First-principles data

crystal	symmetry	case	theory	substitution energy E_sub [eV]
MoPt2-type WPt2	-	iridium substituting for platinum, 1 in 18	r²SCAN+SOC	0.06
pentavanadium octasulfide	C2/m, no. 12	chlorine substituting for vanadium (site 3 of 3), 1 in 10	DFT (r2SCAN)	4.43